First-principles data

unsupported 6-cation-layer Hf0.5Zr0.5O2 (001) slab cleaved from the antipolar Pbca phase, indices on the 10.0×5.2×5.1 Å cell, Hf/Zr in alternate planes, no passivation, 1 Sr_Hf and 1 V_O per 53 Å² supercell, dopants directly beneath the surface cation layer by r²SCAN+rVV10 (remark: this method missed its lab check; includes a lasting rearrangement of the host; the doped film is only metastable with the dopants in the middle; includes a rearrangement of a face with the dopants in the middle) → segregation energy from the film's middle (negative if favorable) -1.262 eV per Sr